MoCoSi [P-62m], on the lattice of TiCoSi / r2SCAN meta-GGA (remark: doubtful) / e-ph resistivity at 300 K (I ∥ ab) 127.0 micro-ohm cm / ρph(300 K) along c 139.4 micro-ohm cm / electron-phonon coupling strength λ 0.311 / electronic mean free path ℓ at 300 K 2.037 nm
dinickel silicide (Ni2Si) [P-62m, #189] / DFT (PBEsol) / e-ph resistivity at 300 K (I ∥ ab) 15.16 micro-ohm cm / ρph(300 K) along c 9.970 micro-ohm cm / electron-phonon coupling strength λ 0.198 / electronic mean free path ℓ at 300 K 12.82 nm; vs experiment: Ni2Si (orthorhombic, Pnma): resistivity 25 μΩ cm (approximate)